Q: What does PBEsol+DMFT give for W substituting for Nb in NbO (Pm-3m) (16.7% W)?
A: The max. long-lived d moment (PM state) is 0.152 μB and the max. instantaneous d moment is 1.607 μB.

Q: What does HSE06 give for neutral antisite Au on the Zn sublattice (AuZn) (site 3 of 4) in AuMg₃Zn₈ (Cm, No. 8) (pure-element reservoirs, 36-atom supercell) (remark: doubtful: it includes the strain energy of another functional's geometry)?
A: The formation energy E_f is -0.83 eV.

Task: estimate the HSE06 result for a slab cut parallel to the (100) plane of Au₂BiPd₂ (around 14 Å in thickness, indices relative to the ordered structure's axes, outermost Au exchanged for Pt).
Answer: calculated band gap 0.00 eV

Q: What does MACE-MPA-0 (machine-learned potential) give for Mg substituting for Al (site 9 of 9) in InAl9Sb10 (P1) (1 in 18)?
A: The ΔE_sub is -0.07 eV.

Q: What does MS-PBEl give for N at a substitutional site (NC) in C (carbon) (P6/mmm, No. 191) (1 in every 36 substituted) (remark: doubtful: it includes the strain energy of another functional's geometry)?
A: The ΔE_sub is 1.37 eV.

Q: What does r2SCAN give for a (10-10) film of Ca3Mg3In2Ga (about 14 Å thick (on the ordered crystal's own axes), with Ba for the outermost Ca) (remark: doubtful)?
A: The DOS within ~0.2 eV of EF is 0.556 states/eV per atom.

Task: estimate the r2SCAN result for a (010) film of HfCo6Zn5 (about 12 Å thick ({110} on the underlying cubic axes), with Li for the outermost Zn) (remark: doubtful).
Answer: maximum site-projected spin moment 1.573 μB

Task: estimate the Stillinger-Weber (force field) result for the (010) facet of ordered Cd₀.₆Hg₀.₄S₀.₂Te₀.₈ (P1, No. 1) (9.0 Å thick).
Answer: γ_surf 0.55 J/m2

Q: What does r2SCAN give for Sc2Zr3C4 (C2/m)?
A: The lattice constant a is 11.09 Å, the b-axis length is 3.331 Å, the c lattice constant is 8.248 Å, the mass density is 5.211 g/cm^3, the avg. NN distance rNN is 2.280 Å and the angle β between the conventional lattice vectors a and c is 120.6 degrees.

Q: What does r2SCAN give for TaPd (P4/mmm)?
A: The DOS within ~0.2 eV of EF is 0.733 states/eV per atom and the mean Fermi speed is 5.512 10⁵ m/s.

Task: estimate the LDA result for a nanosheet of Br₆CaPb₂ (C2/m, No. 12) (2-layer stack).
Answer: ionization potential (IP) 7.09 eV

Task: estimate the HSE06 result for a C substitutional on Ge (CGe) (6-fold site) in titanite-type CaGe₂O₅ (C2/c, No. 15) (1 in every 8 substituted) (remark: doubtful: it includes the strain energy of another functional's geometry).
Answer: ΔE_sub 4.46 eV

Q: What does PBEsol give for Pt4Cu (I4/m)?
A: The volume is 14.4 Å³ per atom.

Q: What does r2SCAN give for Co₂Sn₄Zn (R3̄m, No. 166)?
A: The DOS within ~0.4 eV of EF is 0.519 states/eV per atom.

Q: What does PET-OMAD-S (machine-learned potential) give for InSb₂Zn₂ (P3̄m1, No. 164)?
A: The formation energy is 0.00 eV atom⁻¹.

Q: What does PBEsol give for a neutral C vacancy in ScMnCo2C (P2/m) (30-atom cell)?
A: The average outward displacement of the defect's nearest neighbors is -0.083 Å and the largest displacement of a host atom is 0.220 Å.